SiSeS (I212121)
functional: HSE12
calculated Eg: 3.88 eV

B2 FeSi, biaxially strained by +1% in the (001) plane
functional: HSE06
calculated Eg: 0.00 eV
experimental value: FeSi (cubic): band gap = 0.06 eV (approximate, at or below 100 K; gap disappears on warming)

GeNbSi2C3Sn (#8)
functional: LDA
calculated Eg: 0.00 eV

CdCu2SiSeTe3 (#8), uniaxial strain ∥ [100]: -3%, transverse dimensions constant
functional: GW (G₀W₀@HSE06)
calculated Eg: 1.34 eV